Q: What does rSCAN give for half-Heusler HfPtGe?
A: The K0 is 166 GPa.

Q: What does MACE-MPA-0 (machine-learned potential) give for HgSnSe2 (No. 166)?
A: The C11 is 69.98 GPa, the C12 is 45.01 GPa, the C13 is 43.93 GPa, the C33 is 69.32 GPa and the C44 is 1.18 GPa.

Task: estimate the SevenNet-l3i5 (machine-learned potential) result for Ba2ScNbO6 (No. 123).
Answer: formation energy per atom -3.02 eV per atom

Task: estimate the DFT-PBEsol result for NbMoCSi (No. 156) (remark: without LO-TO splitting).
Answer: highest phonon wavenumber at q = 0 (without LO–TO splitting) 636 cm^-1